Formula; Theory; Shortest bond from adsorbate Rh to surface Rh [Å]; Shortest bond from adsorbate Cl to surface Rh [Å]; Longest Rh-C bond length within the adsorbate [Å]; C-C bond length within the adsorbate [Å]; Rh-H bond length within the adsorbate [Å]; C-H bond length within the adsorbate [Å]
Rh(C2H5)Cl2 on the (111) surface of rhodium; rev-vdW-DF2; 2.52; 2.37; 2.38; 1.50; 1.94; 1.16